First-principles data

We ran PET-MAD-S 1.6 (machine-learned potential) on ordered In₀.₅Al₀.₅Sb (P3m1) (+3% biaxial strain parallel to (112̄0)) and found that its strain energy per atom is 15.63 meV per atom and its average in-plane stress (tensile positive) is 2.560 GPa.
We ran PET-OMat-S (machine-learned potential) on Au₄Sc (I4/m) (+0.8% [110] uniaxial strain) and found that its strain energy per atom is 0.360 meV per atom and its uniaxial stress (+ tensile, − compressive) is 0.778 GPa.
When AlCu₂BSe₄ (I4̄) (-3% [001] uniaxial strain) is calculated with PET-MAD-S 1.6 (machine-learned potential), the strain energy per atom is 3.318 meV per atom and the uniaxial stress (+ tensile, − compressive) is -1.789 GPa.
We ran MS1 on Zn₂MgBeS₄ (P4̄2m) (-1% biaxial strain parallel to (100)) and found that its strain energy per atom is 1.446 meV per atom and its average in-plane stress (tensile positive) is -1.108 GPa.